First-principles data

| crystal | space group | system | functional | remark | result |
|---|---|---|---|---|---|
| MgTaPd6 | P4/mmm | neutral Pd vacancy (next to 4 Mg and 8 Pd), 32-atom cell | r²SCAN | - | DOS within ~0.4 eV of E_F 0.417 states/eV per atom |
| TaTcIrAl | F-43m, no. 216 | niobium on the tantalum site, 25% Nb-doped | optB88-vdW | - | DOS within ~0.4 eV of E_F 0.104 states/eV per atom |
| NaCl-type scandium monosulfide | - | - | r²SCAN | - | DOS within ~0.4 eV of E_F 0.506 states/eV per atom |
| BaMg2Si2 | I4/mmm | La substituting for Ba, 1 in 5 | r²SCAN | - | DOS within ~0.4 eV of E_F 0.302 states/eV per atom |
| CoPtGe4 | R-3m | - | PBEsol | - | DOS within ~0.4 eV of E_F 0.329 states/eV per atom |
| cupric oxide | P4_2/mmc, no. 131 | phosphorus on the oxygen site, 25% P-doped | MS-B86bl | - | DOS within ~0.4 eV of E_F 0.318 states/eV per atom |
| PtCu5 | Cm | Au substituting for Cu (site 5 of 5), 1 in 30 | r²SCAN | - | DOS within ~0.4 eV of E_F 0.360 states/eV per atom |
| YNbSi | P4/nmm | - | HSE06 | - | DOS within ~0.4 eV of E_F 0.665 states/eV per atom |
| fcc ruthenium monohydride | - | - | HSE06 | - | DOS within ~0.4 eV of E_F 0.428 states/eV per atom |
| CaNi4Al8 | C2/m | neutral Al vacancy (14-fold site), 26-atom cell | r2SCAN+rVV10 | - | DOS within ~0.4 eV of E_F 0.354 states/eV per atom |
| Mg4In3 | P6_3/m, no. 176 | silicon on the indium site, 16.7% Si-doped | vdW-DF-C09 | - | DOS within ~0.4 eV of E_F 0.419 states/eV per atom |
| Sr2MgPt4Ga3 | P-4m2, no. 115 | - | r2SCAN+SOC | - | DOS within ~0.4 eV of E_F 0.420 states/eV per atom |
| Si4GeCSn2 | Pm, no. 6 | - | HSE06 | - | DOS within ~0.4 eV of E_F 0.062 states/eV per atom |
| GaAl2N2As | P3m1, no. 156 | mercury on the aluminum site (site 3 of 4), substitution level 1/16 | r2SCAN+D4 | - | DOS within ~0.4 eV of E_F 0.067 states/eV per atom |
| Y3Ag2Si4 | C2/m, no. 12 | neutral silver vacancy defect, periodic cell with 27 atoms | LDA | - | DOS within ~0.4 eV of E_F 0.404 states/eV per atom |
| Rh6SnPb | Cmmm, no. 65 | - | MS2 | - | DOS within ~0.4 eV of E_F 1.011 states/eV per atom |
| ZrSnS3Se | Cm, no. 8 | bromine on the sulfur site (site 4 of 6), 16.7% Br-doped | HSE06+D3(BJ) | - | DOS within ~0.4 eV of E_F 0.145 states/eV per atom |
| C15 LaCo2 | Fd-3m, no. 227 | - | rMS-RPBEl | - | DOS within ~0.4 eV of E_F 0.849 states/eV per atom; spin polarization around the Fermi energy -32.99 %; maximum local spin moment 1.028 Bohr magnetons |
| orthorhombic SrCuO2 | - | germanium on the copper site, substitution level 1/8 | PBEsol | - | DOS within ~0.4 eV of E_F 0.197 states/eV per atom |
| TaPd9Ga2 | P4/mmm, no. 123 | neutral tantalum vacancy defect, periodic cell with 48 atoms | r²SCAN | doubtful | DOS within ~0.4 eV of E_F 0.569 states/eV per atom |
| PtCu3 | Pm-3m, no. 221 | - | HSE12s | - | DOS within ~0.4 eV of E_F 0.236 states/eV per atom |
| HfNi2Si2 | I4/mmm | - | PBEsol | - | DOS within ~0.4 eV of E_F 0.554 states/eV per atom |
| IrPt4Pd3 | C2/m, no. 12 | silver on the palladium site (next to 4 Pd and 8 Pt), substitution level 1/12 | HISS | - | DOS within ~0.4 eV of E_F 0.879 states/eV per atom |
| TiPd2 | I4/mmm | Na substituting for Ti, 1 in 9 | optB88-vdW | - | DOS within ~0.4 eV of E_F 0.665 states/eV per atom |